Simulation summary

Q: What does ωB97X-D3(BJ) give for the gas-phase reaction MoO2Br2 + SiCl(OSiH3)3 → MoO2BrCl + SiBr(OSiH3)3 (second reactant: a molecular model of a chloride; surface modeled: silica)?
A: The ΔS of reaction at 1 bar and 298 K is -3.4 J/(mol K) and the ΔZPE_rxn is 0.1 kJ/mol.

Q: What does ωB97X-D3(BJ) give for the gas-phase ligand-exchange reaction TiF₄ + AlH(CH₃)₂ → TiHF₃ + Al(CH₃)₂F?
A: The ΔS of reaction at 1 bar and 298 K is 15.9 J/(mol K) and the ΔZPE_rxn is 0.8 kJ/mol.

Q: What does ωB97X-D3(BJ) give for the gas-phase reaction MoO2Br2 + Si(OH)(NH2)3 → MoO(OSi(NH2)3)(OH)Br2 (second reactant: a molecular model of a silanol on nitride; surface modeled: silicon nitride) (remark: the new group bends back onto the metal, which a surface may not allow)?
A: The ΔS of reaction at 1 bar and 298 K is -197.0 J/(mol K) and the ΔZPE_rxn is 6.6 kJ/mol.

Q: What does ωB97X-D3(BJ) give for the homogeneous gas-phase protolytic reaction between Al(CH₃)₃ and HCOOH producing Al(HCOO)(CH₃)₂ and CH₄?
A: The ΔS of reaction at 1 bar and 298 K is -45.5 J/(mol K) and the ΔZPE_rxn is 2.8 kJ/mol.

Task: estimate the ωB97X-D3(BJ) result for the gas-phase reaction HCl + SiF(OSiH3)3 → HF + SiCl(OSiH3)3 (second reactant: a molecular model of a fluoride; surface modeled: silica).
Answer: ΔS of reaction at 1 bar and 298 K 16.2 J/(mol K) and ΔZPE_rxn 2.4 kJ/mol

Q: What does ωB97X-D3(BJ) give for the gas-phase reaction MoO2Br2 + cyclo[NHSiH2NHSiH2] → MoO2(cyclo[NSiH2NHSiH2])Br + HBr (second reactant: a molecular model of a silazane ring of two Si; surface modeled: silicon nitride) (remark: a structure keeps a stray imaginary mode)?
A: The ΔS of reaction at 1 bar and 298 K is -19.0 J/(mol K) and the ΔZPE_rxn is -10.4 kJ/mol.

Task: estimate the ωB97X-D3(BJ) result for the homogeneous gas-phase protolytic reaction between RhCl₃ and N₂H₄ producing Rh(NH₂NH)Cl₂ and HCl (remark: a ground state's spin is unsure).
Answer: ΔS of reaction at 1 bar and 298 K -26.3 J/(mol K) and ΔZPE_rxn -6.3 kJ/mol

Task: estimate the ωB97X-D3(BJ) result for the gas-phase reaction HfCpCl3 + Si(O)(OSiH3)2 → Hf(OSi(OSiH3)2(cyclo[CHCHCHCHCH]))Cl3 (second reactant: a molecular model of a silanone, which is an Si=O; surface modeled: silica) (remark: the new group bends back onto the metal, which a surface may not allow).
Answer: ΔS of reaction at 1 bar and 298 K -198.6 J/(mol K) and ΔZPE_rxn 3.2 kJ/mol

Q: What does ωB97X-D3(BJ) (ωB97X-V for some structures) give for the gas-phase silylation Ru(C2H5)Cp(CO)2 + SiH4 → Ru(C2H5)(SiH3)(CO)2 + CpH?
A: The ΔS of reaction at 1 bar and 298 K is 45.9 J/(mol K) and the ΔZPE_rxn is 0.0 kJ/mol.

Q: What does ωB97X-D3(BJ) give for the vapor-phase conversion of PtCl₂(CO) into Pt(C₂H₅)Cl₂I(CO) via CH₃CH₂I oxidative addition?
A: The ΔS of reaction at 1 bar and 298 K is -174.5 J/(mol K) and the ΔZPE_rxn is 4.4 kJ/mol.

Task: estimate the ωB97X-D3(BJ) result for the gas-phase ligand-exchange reaction MoI₄ + AlH₃ → MoHI₃ + AlH₂I.
Answer: ΔS of reaction at 1 bar and 298 K 39.0 J/(mol K) and ΔZPE_rxn 3.4 kJ/mol

Q: What does ωB97X-D3(BJ) give for the addition reaction WO₂Cl₂ + NH₃ → W(NH₂O)(OH)Cl₂ in the gas phase?
A: The ΔS of reaction at 1 bar and 298 K is -128.3 J/(mol K) and the ΔZPE_rxn is 12.0 kJ/mol.